DFT results

AgHfZn (P6̄m2) by HSE03 => density of states within about 0.2 eV of the Fermi level 0.472 states/eV per atom, mean Fermi velocity 5.324 10⁵ m/s
AuGaZr₂ (P4/mmm) by HISS => density of states within about 0.2 eV of the Fermi level 0.638 states/eV per atom, mean Fermi velocity 4.591 10⁵ m/s